DFT results

Within r2SCAN+rVV10, the etch step (*Ge)Si(OH)3 + H(g) → *Ge• + SiH(OH)3(g) (H• breaking the last Si-Ge back bond, from the Si side) on Ge(111), with one H on each top Ge atom (1.25 nm² cell) (remark: this method missed its lab check on barriers; no saddle was found; semilocal DFT tends to lower or remove radicals' barriers) is found to have an activation energy from the initial state of 0.00 eV and an overall activation barrier including product desorption (maximum energy increase from any state to a subsequent one) of 0.25 eV. Within RPBE on r2SCAN geometries, vacancy-mediated migration of Sb in W (space group Im-3m) (on W's site, paired with a vacancy of W) (remark: the same calculation in r2SCAN missed its lab check on differences between solutes) is found to have an intrinsic diffusion activation energy (equilibrium vacancies) of 4.55 eV and an activation energy for diffusion with a frozen-in vacancy concentration of 1.31 eV. Within HSE06 on r2SCAN geometries, an O atom (bonded to 1 In and 2 Ga; 2.97 Å from the defect) at interstitial H (charge -1; as a hydroxyl; nearest metals Ga at 2.4 Å, Ga at 2.5 Å, Ga at 2.8 Å, In at 2.9 Å and In at 3.2 Å) in amorphous In-Ga-O with In:Ga = 1:2 (remark: such values missed their lab check; a learned potential made the glass; metals trap two of the electrons, and in HSE06 such forms are almost never as stable as charge +1; includes a lasting rearrangement of the glass) is found to have a C_Q(¹⁷O) of 4.80 MHz. Within DFT-r2SCAN, S at a vacancy trap on the Si sublattice of Si2 Ti1 (space group Fddd) (remark: not checked against measurements; the lowest interstitial has a host atom off its site, which may take a high barrier to reach) is found to have a log₁₀ cv for 50% S trapping at 800 °C (cv in vacancies per host atom) of -22.9.